crystal & space group & method & average volume per atom [Å³/atom] \\
\hline
IrPtO$_4$ & Cmmm, orthorhombic & PBEsol & 11 \\